evGW@r2SCAN predicts that monoclinic ordered In0.25Ga0.25Al0.5N [No. 12] has a calculated band gap of 3.64 eV.
DFT-HSE06 gives Au2CrO2 [P-3m1] (-1% biaxial strain in the (0001) plane) a calculated band gap of 0.00 eV.
DFT-HSE06 predicts that Al2WO6 [P-31m] (-3.6% biaxial strain in the (0001) plane, other dimensions held) has a calculated band gap of 4.19 eV.
DD-r2SCANH predicts that orthorhombic ordered Sc0.5Al0.5N [No. 26] (uniaxial [010] strain of +1.5%, laterally clamped) has a calculated band gap of 3.23 eV.
r2SCAN+rVV10 predicts that cubic Bi2 Mg6 N1 P1 [No. 225] has a calculated band gap of 0.96 eV.
GW (G0W0@HSE06) predicts that monoclinic Ca6 O2 Se3 [No. 12] (+0.5% equibiaxial strain in (001)) has a calculated band gap of 1.47 eV.
r2SCAN+D4 predicts that rhombohedral ordered Mg0.8Zn0.2S [No. 160] has a calculated band gap of 3.33 eV.
SCAN+rVV10 gives orthorhombic ordered Ba0.25Sr0.5Ca0.25O [No. 65] a calculated band gap of 3.13 eV.
DFT (LDA) predicts that orthorhombic bismuth orthoniobate [No. 36] (under biaxial strain of +2% in the (001) plane, other dimensions fixed) has a calculated band gap of 2.24 eV. Measurements on unstrained BiNbO4 (phase not stated) find a band gap of 2.6 eV.
LAK predicts that RuW2C2N [Amm2] has a calculated band gap of 0.00 eV.
DFT-HSE06 predicts that orthorhombic Al6 As1 P5 [No. 21] (+1.6% [010] uniaxial strain) has a calculated band gap of 2.14 eV.
DFT-HSE06 predicts that tetragonal Nb7 Pt1 [No. 139] (at the lattice parameters of V7Pt) has a calculated band gap of 0.00 eV.
DFT-HSE06 gives orthorhombic Co1 Sn4 [No. 68] (at the lattice parameters of AuSn4) a calculated band gap of 0.00 eV.
DFT-HSE06 gives TiReSeTe3 [P3m1] (on the lattice of TiZrSeTe3) a calculated band gap of 0.00 eV.
B1WC predicts that monoclinic Co3 Cs2 K1 Se6 [No. 12] (+2.4% equibiaxial strain in (100)) has a calculated band gap of 1.41 eV.
HISS predicts that Ag2MgGeS2Te2 [Fmm2] has a calculated band gap of 1.08 eV.